formula  symmetry  case  experimental value  method  remark  calculated band gap [eV]
huntite-type LaFe3B4O12  -  +1.5% (0001) biaxial strain  -  r2SCAN  not the ground state  1.51
GeBi2Sb2Te7  P-3m1  +1.5% (0001) biaxial strain  -  HSE06@PBE  doubtful: the step to a band edge, which was taken from another method's bands, may not hold here  0.34
trihafnium tetranitride  I-43d  -  Hf3N4 (cubic (c-Hf3N4), I-43d): band gap = 1.8 eV  GLLB-SC  -  3.70
K2PtCl6-type rubidium hexachlorotitanate(IV)  -  -  -  LDA  -  1.94
Ti2NbN3  I4/mmm  +1.5% (001) biaxial strain  -  LDA  -  0.00
ordered Ta0.5Nb0.5W  P2/m  -3% strain along the [100] axis, no transverse cell relaxation  -  vdW-DF-cx  -  0.00
MgCd4ZnTe6  Cm  +1% (001) biaxial strain  -  HSE06@PBE  -  1.58
Ga4NPSb2  R3m  under 1 GPa  -  PBEsol  -  0.00
YSc2InN4  P2/m  shear strain of +4.5% between the [100] and [010] directions  -  r2SCAN+D3(BJ)  -  1.10
ordered Na0.75Rb0.25F  Pm-3m  -  -  MS2  -  5.03
germanium monoselenide  -  nanosheet  -  LDA  -  0.84
Ga8P3As3Sb2  Pm  shear strain of +3.6% between the [001] and [010] directions  -  PBE0@PBE  doubtful: a single step from semilocal orbitals may not be sound here  1.41